Simulation summary

## alpha-alumina (space group R-3c), substitutional Mo impurity at the Al site (Mo_Al), charge -1, spin 1, about C3 symmetry, nucleus: Al with 6 O at 1.80 to 2.00 Å, 3.29 Å from the atom with the most spin, mean of 3 alike
DD-PBE0 on HSE06 geometries results
remark: the isotropic part lacks core polarization
²⁷Al isotropic hyperfine coupling constant: 6.18 MHz
²⁷Al dipolar hyperfine coupling b (A∥ = a_iso + 2b): 0.62 MHz

## wurtzite AlN (space group P63mc), B on Al's site next to Ga on Al's site, charge +1, spin 1/2, about C1 symmetry, nucleus: Al with 4 N at 1.86 to 1.88 Å, 1.88 Å from the atom with the most spin, the lower in isotropic coupling's size of 2 such
r2SCAN on HSE06 geometries results
remark: the isotropic part lacks core polarization
²⁷Al isotropic hyperfine coupling constant: -29.0 MHz
²⁷Al dipolar hyperfine coupling b (A∥ = a_iso + 2b): 0.93 MHz

## α-quartz germanium dioxide (space group P3_121), substitutional Al impurity at the Ge site neighboring a substitutional Al impurity at the Ge site (Al_Ge–Al_Ge), charge -1, spin 1/2, about C1 symmetry, nucleus: Al with 4 O at 1.72 to 1.83 Å, part of the defect, 1.83 Å from the atom with the most spin, mean of 2 alike
PBEsol on HSE06 geometries results
remark: the isotropic part lacks core polarization
²⁷Al isotropic hyperfine coupling constant: -24.2 MHz
²⁷Al dipolar hyperfine coupling b (A∥ = a_iso + 2b): 0.90 MHz

## zircon-type ZrSiO4, substitutional N impurity at the O site neighboring a substitutional Al impurity at the Si site (N_O–Al_Si), charge +3, spin 1/2, about C1 symmetry, nucleus: Al with 4 O at 1.70 to 1.81 Å, part of the defect, 2.94 Å from the atom with the most spin
DD-PBE0 on HSE06 geometries results
remark: the isotropic part lacks core polarization
²⁷Al isotropic hyperfine coupling constant: -0.54 MHz
²⁷Al dipolar hyperfine coupling b (A∥ = a_iso + 2b): 0.68 MHz

## monoclinic gallium oxide, substitutional Mg impurity at the Ga site neighboring a substitutional Al impurity at the Ga site (Mg_Ga–Al_Ga), charge 0, spin 1/2, on the Ga site with 6 O at a mean 2.00 Å and the Ga site with 6 O at a mean 2.00 Å, about C1 symmetry, nucleus: Al with 6 O at 1.88 to 2.00 Å, part of the defect, 2.0 Å from the atom with the most spin
DD-PBE0 on HSE06 geometries results
remark: the isotropic part lacks core polarization
²⁷Al isotropic hyperfine coupling constant: -15.8 MHz
²⁷Al dipolar hyperfine coupling b (A∥ = a_iso + 2b): 1.08 MHz